Simulation summary

formula, symmetry, system, theory, remark, result
monoclinic As3PTe6, Pm, -, r2SCAN+D3(BJ), -, mass per unit volume 6.044 g cm⁻³; lattice constant a 7.000 angstrom; b lattice parameter 4.002 angstrom; lattice constant c 10.24 angstrom; angle between the a and c axes of the conventional cell 102.0 degrees
2H-TaSe2, P63/mmc, +1.12% shear strain between [1-100] and [0001], rev-vdW-DF2, without LO-TO splitting, ω_max(Γ) 259 cm⁻¹